Calculated properties

compound & system & theory & remark & result \\
\hline
hydroxylated monoclinic HfO$_2$($\bar{1}$11) with 2.3 terminal and 2.3 bridging OH/nm² & reaction O-H* + Cu(hfac)(vtms) → O-Cu(vtms)* + Hhfac (first ligand exchange; vtms = vinyltrimethylsilane), in-plane supercell area 1.31 nm² & HSE06-D3(BJ)//r2SCAN+rVV10 & not checked against measurements; a bond of the adsorbed molecule has already changed; other bonds change too & E$_{ads}$ before reaction (negative = bound) -2.15 eV \\
Si(111), with one CH3 on each top Si atom & etch step (*Si)3Si(CH3) + HCl(g) → (*Si)3SiCl + CH4(g) (HCl replacing CH3), 1.15 nm² cell & HSE06-D3(BJ)//r2SCAN+rVV10 & not checked against measurements & adsorption energy E$_{ads}$ before reaction (negative = exothermic) -0.15 eV; ΣE(isolated products) − ΣE(isolated reactants) -1.28 eV; reaction energy from separated reactants to adsorbed products -1.38 eV; energy required to desorb the volatile reaction product 0.10 eV \\
hydroxylated wurtzite ZnO(0001) surface with a bridging OH density of 5.6 nm⁻² & reaction OH* + phenol → OPh* + H2O (surface group's replacement), in-plane supercell area 1.08 nm² & rev-vdW-DF2//r2SCAN+rVV10 & not checked against measurements; the polar slab has an unscreened field & E$_{ads}$ before reaction (negative = bound) -0.88 eV; best-site reaction energy including product desorption, from separated reactants to separated products (best of the sites found) -0.45 eV \\
(0001) surface of LaF$_3$ & ligand transfer F* + GaCl3 → Cl* + GaFCl2, which hands Cl to a top La atom (originally bonded to 9 F), 1.33 nm² slab cell & ωB97M-V//r2SCAN+rVV10 & not checked against measurements & E$_{ads}$ before reaction (negative = bound) -1.75 eV; energy change of reaction, separated reactants to products after desorption 0.15 eV; reaction energy from the separated reactants to the adsorbed products, before desorption -0.98 eV; reaction energy of the product desorption step 1.13 eV \\